First-principles data

Compound  Symmetry  Case  Theory  Calculated VBM–CBM gap [eV]  experiment
Ga2Co4FeMn  No. 160  -  r2SCAN meta-GGA  0.00  -
Cd3HgS3Te  No. 156  in the unit cell of HgMg3S3Te  ωB97X  4.46  -
magnetite (ferroferric oxide)  -  +3% shear deformation between [110] and [001]  r2SCAN meta-GGA  0.00  -
selenium (Se)  No. 12  pressure: 8 GPa  HSE06+D3(BJ)  0.00  Se (hexagonal, P3121) at ambient pressure: band gap = 1.74 eV (300 K)
CuMgSe2  No. 187  -  WC  0.00  -
Ag2SiTe3  Imm2  -0.75% uniaxial strain along [100]  DFT (PBEsol)  0.00  -
Ni2TiLaGe2  No. 164  under biaxial strain of +3% in the (0001) plane  TM  0.00  -
OsTa5  No. 123  -  LAK  0.00  -